Computed values

Compound & Symmetry & Case & measured & Functional & Theoretical direct band gap [eV] \\
\hline
trigonal Sc$_3$Ga$_5$BAl$_3$N$_{12}$ & P31m & -1% biaxial strain in the (10-10) plane & - & PBE0 & 4.243 \\
rhombohedral SrZrO$_2$ & R3m & - & - & HSE06@PBE & 1.112 \\
PbTiO3 & Pm-3m & on the lattice of PbHfO3 & - & DFT (PBE) & 1.743 \\
InI$_3$ & - & sheet & - & DFT (PBEsol) & 1.900 \\
spinel Si$_3$N$_4$ & - & - & band gap = 5.05 eV (γ, spinel, direct) & DFT-LDA & 3.319 \\
HfSiO4 & I41md & - & - & DFT (PBE) & 3.422 \\
hexagonal NaLi$_2$CuS$_2$ & P$\bar{6}$m2 & - & - & DFT (PBEsol) & 0.569 \\
monoclinic Mg$_3$Zn$_5$O$_8$ & C2 & - & - & DFT (PBE) & 1.678 \\